Calculated properties

Within rev-vdW-DF2, Ge in place of one Rh atom 4.3 Å below the Rh(111) surface (remark: this method missed its lab check on pure metals) is found to have a substitution energy (Ge taken from solid Ge, Rh returned to solid Rh) of -0.54 eV.
an isolated TiO2(100) slab of 7 cation layers cleaved from bulk anatase (I41/amd) (before adsorption) was studied in r²SCAN+rVV10 (remark: not checked against measurements), where its mean cation Bader charge in cation layer 1 (counted from the surface, mean of both faces) equals 2.28 e, its mean cation Bader charge in cation layer 2 (counted from the surface, mean of both faces) equals 2.33 e, its mean cation Bader charge in cation layer 3 (counted from the surface, mean of both faces) equals 2.37 e and its mean cation Bader charge in cation layer 4 (counted from the surface, mean of both faces) equals 2.36 e.